crystal	space group	theory	result
monoclinic Zn₂Sn₂As₃N	C2	r²SCAN	Im ε_inter at ħω = 0.5 eV 3.0; Im ε_inter at ħω = 0.75 eV 2.9; Im ε_inter at ħω = 1 eV 3.1; Im ε_inter at ħω = 1.25 eV 3.4; Im ε_inter at ħω = 1.5 eV 5.0; Im ε_inter at ħω = 2 eV 9.0
tetragonal intermetallic CrZnAl₂	P4/mmm	r²SCAN	Im ε_inter at ħω = 0.5 eV 33; Im ε_inter at ħω = 0.75 eV 19; Im ε_inter at ħω = 1 eV 16; Im ε_inter at ħω = 1.25 eV 19; Im ε_inter at ħω = 1.5 eV 24; Im ε_inter at ħω = 2 eV 19
trigonal HfZr₃C₂S₂	P3m1	r²SCAN	Im ε_inter at ħω = 0.5 eV 45; Im ε_inter at ħω = 0.75 eV 41; Im ε_inter at ħω = 1 eV 36; Im ε_inter at ħω = 1.25 eV 30; Im ε_inter at ħω = 1.5 eV 22; Im ε_inter at ħω = 2 eV 10
cubic gold antimonide (AuSb)	Fm-3m	r²SCAN	Im ε_inter at ħω = 0.5 eV 31; Im ε_inter at ħω = 0.75 eV 32; Im ε_inter at ħω = 1 eV 26; Im ε_inter at ħω = 1.25 eV 21; Im ε_inter at ħω = 1.5 eV 18; Im ε_inter at ħω = 2 eV 17
cubic chromium manganese iron germanide (CrMnFeGe)	F-43m	r²SCAN	Im ε_inter at ħω = 3 eV 22; Im ε_inter at ħω = 5 eV 8.8
trigonal lanthanum magnesium iridium germanide (LaMgIr₂Ge₂)	P-3m1	r²SCAN	Im ε_inter at ħω = 3 eV 9.2; Im ε_inter at ħω = 5 eV 7.8
TiPd3Be2	P4/mmm	r²SCAN	Im ε_inter at ħω = 3 eV 14; Im ε_inter at ħω = 5 eV 7.7
HfZr4Rh	C2/m	r²SCAN	Im ε_inter at ħω = 0.5 eV 88; Im ε_inter at ħω = 0.75 eV 64; Im ε_inter at ħω = 1 eV 46; Im ε_inter at ħω = 1.25 eV 39; Im ε_inter at ħω = 1.5 eV 32; Im ε_inter at ħω = 2 eV 23
tetragonal intermetallic ScAg₈Zn₄	I4/mmm	r²SCAN	Im ε_inter at ħω = 3 eV 8.0; Im ε_inter at ħω = 5 eV 4.4
tetragonal intermetallic Ta₂W	I4/mmm	r²SCAN	Im ε_inter at ħω = 3 eV 18; Im ε_inter at ħω = 5 eV 17
Sc2PtP	Amm2	r²SCAN	Im ε_inter at ħω = 3 eV 15; Im ε_inter at ħω = 5 eV 11
ScAg2Zn	I-4m2	r²SCAN	Im ε_inter at ħω = 3 eV 9.0; Im ε_inter at ħω = 5 eV 8.0
Ti4NSe5	C2/m	r²SCAN	Im ε_inter at ħω = 0.5 eV 9.9; Im ε_inter at ħω = 0.75 eV 11; Im ε_inter at ħω = 1 eV 14; Im ε_inter at ħω = 1.25 eV 19; Im ε_inter at ħω = 1.5 eV 19; Im ε_inter at ħω = 2 eV 15
orthorhombic intermetallic CaIrAl₂	Pnma	r²SCAN	Im ε_inter at ħω = 3 eV 11; Im ε_inter at ħω = 5 eV 6.8
cubic palladium germanide (PdGe₂)	Fm-3m	r²SCAN	Im ε_inter at ħω = 3 eV 13; Im ε_inter at ħω = 5 eV 7.1
orthorhombic intermetallic ScTa₂Ru₂	Cmcm	r²SCAN	Im ε_inter at ħω = 3 eV 25; Im ε_inter at ħω = 5 eV 15
tetragonal intermetallic NbNi₅Ga₄	P4/mmm	r²SCAN	Im ε_inter at ħω = 3 eV 12; Im ε_inter at ħω = 5 eV 11
orthorhombic intermetallic CaGa	Pnma	r²SCAN	Im ε_inter at ħω = 3 eV 9.0; Im ε_inter at ħω = 5 eV 5.7
rhombohedral Y₈Ge₃Te₄Se	R-3m	r²SCAN+rVV10	Im ε_inter at ħω = 0.5 eV 4.5; Im ε_inter at ħω = 0.75 eV 1.1; Im ε_inter at ħω = 1 eV 1.5; Im ε_inter at ħω = 1.25 eV 5.0; Im ε_inter at ħω = 1.5 eV 8.4; Im ε_inter at ħω = 2 eV 10
Nb14WSb	Cmmm	r²SCAN	Im ε_inter at ħω = 3 eV 19; Im ε_inter at ħω = 5 eV 16
MgNi5Al6	Cmmm	r²SCAN	Im ε_inter at ħω = 3 eV 11; Im ε_inter at ħω = 5 eV 13
triclinic intermetallic Ag₃Al₇	P-1	r²SCAN	Im ε_inter at ħω = 3 eV 13; Im ε_inter at ħω = 5 eV 2.4
tetragonal intermetallic Ni₄Pt₅	I4/mmm	r²SCAN	Im ε_inter at ħω = 0.5 eV 91; Im ε_inter at ħω = 0.75 eV 51; Im ε_inter at ħω = 1 eV 44; Im ε_inter at ħω = 1.25 eV 39; Im ε_inter at ħω = 1.5 eV 36; Im ε_inter at ħω = 2 eV 25
Pd8In2As	P4/mmm	r²SCAN	Im ε_inter at ħω = 3 eV 11; Im ε_inter at ħω = 5 eV 5.3
orthorhombic intermetallic MgZrZnAl	Pmmm	r²SCAN	Im ε_inter at ħω = 0.5 eV 26; Im ε_inter at ħω = 0.75 eV 26; Im ε_inter at ħω = 1 eV 21; Im ε_inter at ħω = 1.25 eV 17; Im ε_inter at ħω = 1.5 eV 17; Im ε_inter at ħω = 2 eV 16
tetragonal intermetallic PdPt₁₂Sn₃	P4/mmm	r²SCAN	Im ε_inter at ħω = 0.5 eV 75; Im ε_inter at ħω = 0.75 eV 43; Im ε_inter at ħω = 1 eV 40; Im ε_inter at ħω = 1.25 eV 45; Im ε_inter at ħω = 1.5 eV 44; Im ε_inter at ħω = 2 eV 27
SrCaGa2Sn2	P63/mmc	r²SCAN	Im ε_inter at ħω = 0.5 eV 3.6; Im ε_inter at ħω = 0.75 eV 5.1; Im ε_inter at ħω = 1 eV 24; Im ε_inter at ħω = 1.25 eV 20; Im ε_inter at ħω = 1.5 eV 21; Im ε_inter at ħω = 2 eV 20
hexagonal manganese niobium sulfide (MnNb₄S₈)	P6₃/mmc	r²SCAN	Im ε_inter at ħω = 0.5 eV 15; Im ε_inter at ħω = 0.75 eV 6.8; Im ε_inter at ħω = 1 eV 2.8; Im ε_inter at ħω = 1.25 eV 1.8; Im ε_inter at ħω = 1.5 eV 2.6; Im ε_inter at ħω = 2 eV 5.5
rhombohedral gallium tin bismuth telluride (GaSnBiTe)	R3m	r²SCAN+rVV10	Im ε_inter at ħω = 0.5 eV 1.6; Im ε_inter at ħω = 0.75 eV 2.0; Im ε_inter at ħω = 1 eV 1.9; Im ε_inter at ħω = 1.25 eV 1.7; Im ε_inter at ħω = 1.5 eV 2.7; Im ε_inter at ħω = 2 eV 11
tetragonal intermetallic BaCa₂Zn₃	P4/mmm	r²SCAN	Im ε_inter at ħω = 3 eV 5.4; Im ε_inter at ħω = 5 eV 3.5
YNi4B	P6/mmm	r²SCAN	Im ε_inter at ħω = 3 eV 11; Im ε_inter at ħω = 5 eV 6.5
CaPtZn2	Cmcm	r²SCAN	Im ε_inter at ħω = 3 eV 8.9; Im ε_inter at ħω = 5 eV 3.6